* LuB4 in P4/mbm: DFT (r2SCAN) atomic volume 9.8 Å³ per atom
* C15H11CrNO3 in P-1: r2SCAN+rVV10 average Bader charge of N -1.27 e, average Bader charge of H 0.15 e, average Bader charge of Cr 1.19 e, average Bader charge of C 0.15 e, average Bader charge of O -1.25 e
* Ba6Si2O in P21/c, no. 14: DFT (r2SCAN) m_e* at 23° from [101] 0.56 m0, effective mass of electrons along the crystallographic b axis 0.76 m0, m_e* at 13° from [10−1] 1.2 m0
* CsRbMgPb in Ama2: DFT (r2SCAN) electron occupation of the 5p subshell per cesium atom 6.0, centroid of the occupied Cs 5p PDOS (E_VBM = 0) -10.01 eV, electron occupation of the 4p subshell per rubidium atom 6.0, centroid of the occupied Rb 4p PDOS (E_VBM = 0) -12.73 eV, electron occupation of the 6s subshell per lead atom 1.8, centroid of the occupied Pb 6s PDOS (E_VBM = 0) -7.77 eV
* Sr2FeAlO6 in Fm-3m, no. 225: r2SCAN+U interband imaginary permittivity ε″ at 0.5 eV 0.61, interband imaginary permittivity ε″ at 0.75 eV 0.95, interband imaginary permittivity ε″ at 1 eV 1.9, interband imaginary permittivity ε″ at 1.25 eV 4.6, interband imaginary permittivity ε″ at 1.5 eV 8.8, interband imaginary permittivity ε″ at 2 eV 10
* AgV2O6 in P-1, no. 2: DFT (r2SCAN) atomic volume 11.6 Å³ per atom
* TaVMo6 in Cmmm: DFT (r2SCAN) single-crystal elastic constant C44 154 GPa, single-crystal elastic constant C55 90.0 GPa, single-crystal elastic constant C66 91.9 GPa
* NaCl-type DyS: DFT (r2SCAN) interband imaginary permittivity ε″ at 0.5 eV 4.7, interband imaginary permittivity ε″ at 0.75 eV 2.0, interband imaginary permittivity ε″ at 1 eV 1.3, interband imaginary permittivity ε″ at 1.25 eV 1.3, interband imaginary permittivity ε″ at 1.5 eV 1.1, interband imaginary permittivity ε″ at 2 eV 1.0
* Y5RhSe4 in I4/mmm, no. 139: DFT (r2SCAN) ħω_p (intraband, unscreened) 3.35 eV, minimum principal-axis bare plasma energy ħω_p,min 1.52 eV, lowest plasmon excitation energy 15.80 eV, opaque-surface solar absorptance α_sol 53 %, VLT (10 nm film) 65 %, hyperbolic bandwidth 0.00 eV
* Rb2KCoF6 in C2/m, no. 12: r2SCAN+U average Bader volume of Rb 26.2 Å3, average Bader volume of K 17.5 Å3, average Bader volume of Co 7.1 Å3, average Bader volume of F 15.7 Å3
* Cs2KCr2Cl7 in I4/mmm, no. 139: hybrid DFT (HSE06) magnitude of the largest Cr magnetic moment within atomic spheres 3.50 Bohr magnetons
* GdVO2(SeO3)2 in P21/m, no. 11, 155Gd Mössbauer spectroscopy: DFT (r2SCAN) ⟨δ⟩ relative to the SmPd3 source 0.59 mm/s